Computed values

[PBEsol] CaMgLi (I4mm): K0 = 22 GPa
[PET-MAD-S 1.6 (machine-learned potential)] V2Al3 (P4/m): K0 = 127 GPa
[PET-OMat-S (machine-learned potential)] Ga7PAs5Sb (R3m): K0 = 58 GPa
[Stillinger-Weber (force field)] Zn2SeTe (P3m1): K0 = 74 GPa